DFT results

r2SCAN run on low-density a-InGaZnO4 model with ρ = 5.53 g·cm⁻³, Zn atom (bonded to 5 O; to 4 O without the defect; 2.62 Å from the defect) at interstitial H (charge +1; as a hydroxyl; nearest metals Ga at 2.4 Å, Ga at 2.6 Å, Zn at 2.6 Å, Zn at 2.9 Å and Ga at 3.0 Å) (remark: not checked against measurements; a learned potential made the glass; without the cell's charged background, about 0.2 eV higher per unit of positive charge; with the core hole its sign may differ) finished: initial-state Zn 1s binding-energy shift (relative to its element's mean in the defect-free film) = -0.21 eV, initial-state Zn 1s binding-energy shift (relative to the same atom without the defect) = 0.33 eV
r2SCAN run on amorphous ternary oxide containing indium and zinc in a mole ratio of 5 to 1, Zn atom (bonded to 5 O; 2.87 Å from the defect) at an O vacancy holding one H (charge -1; as H on metal; the missing O was bonded to 3 In; nearest metals In at 1.9 Å, In at 2.0 Å, In at 2.4 Å, In at 2.7 Å and Zn at 4.0 Å) (remark: not checked against measurements; a learned potential made the glass; the structure isn't a minimum in HSE06; it may ionize in a larger cell; metals trap two of the electrons, and in HSE06 such forms are almost never as stable as charge +1; without the cell's charged background, about 0.2 eV higher per unit of positive charge; with the core hole its sign may differ) finished: initial-state Zn 1s binding-energy shift (relative to its element's mean in the defect-free film) = -0.07 eV, initial-state Zn 1s binding-energy shift (relative to the same atom without the defect) = 0.04 eV
r2SCAN run on amorphous 2:1:1 indium-gallium-zinc oxide, Zn atom (bonded to 4 O; to 3 O without the defect; 2.42 Å from the defect) at interstitial H (charge -1; as a hydroxyl; nearest metals Zn at 2.4 Å, Ga at 2.9 Å, In at 2.9 Å, In at 2.9 Å and In at 3.0 Å) (remark: not checked against measurements; a learned potential made the glass; it may ionize in a larger cell; metals trap two of the electrons, and in HSE06 such forms are almost never as stable as charge +1; without the cell's charged background, about 0.2 eV higher per unit of positive charge; with the core hole its sign may differ) finished: initial-state Zn 1s binding-energy shift (relative to its element's mean in the defect-free film) = -0.33 eV, initial-state Zn 1s binding-energy shift (relative to the same atom without the defect) = -0.76 eV
r2SCAN run on amorphous 5:1:6 indium-gallium-zinc oxide, Zn atom (bonded to 5 O; 3.42 Å from the defect) at an O vacancy (charge 0; the missing O was bonded to 2 In and 2 Zn; nearest metals Zn at 2.1 Å, In at 2.3 Å, Zn at 2.3 Å, In at 2.5 Å and Zn at 2.9 Å) (remark: not checked against measurements; a learned potential made the glass; it may ionize in a larger cell; with the core hole its sign may differ) finished: initial-state Zn 1s binding-energy shift (relative to its element's mean in the defect-free film) = -0.07 eV, initial-state Zn 1s binding-energy shift (relative to the same atom without the defect) = 0.04 eV